First-principles data

DFT (PBE) run on Al8C3Si2Ge (Cm) (remark: doubtful: the cell and its end members may not have kept one structure) finished: excess enthalpy over a mechanical mixture of Cm Al8C3Si3 and Cm Al8C3Ge3 = -4.246 meV atom⁻¹